Calculated properties

DFT-HSE06 run on titanium(III) oxide (#12) finished: calculated bandgap = 1.86 eV [measured: Ti2O3 (R-3c): band gap 0.1 eV]